{"compound": "tetragonal palladium monosulfide", "system": "neutral vacant Pd site (site 1 of 3), 32 atoms per supercell", "method": "r²SCAN", "avg. 1NN radial relaxation around the defect (+ outward, − inward) [Å]": 0.012, "largest host-atom relaxation distance [Å]": 0.103}
{"compound": "Nb1 S1 Te1", "space_group": "R3m", "system": "nanosheet, 3-layer", "method": "LDA", "remark": "doubtful", "work function [eV]": 5.14}
{"compound": "S1 Se1 Te1 Zn3", "space_group": "P3m1", "method": "HSE06@PBE", "calculated largest energy gap near the Fermi level [eV]": 1.256, "calculated energy gap between occupied and unoccupied states [eV]": 1.256}
{"compound": "La3AlC", "space_group": "Pm-3m", "method": "GGA-PBE", "cell volume per atom [Å³ per atom]": 28.2}